DFT results

r2SCAN run on BeAlSiPN2 (space group Cc) finished: average electronic part of the relative permittivity = 6.393, polarization-averaged long-wavelength refractive index = 2.528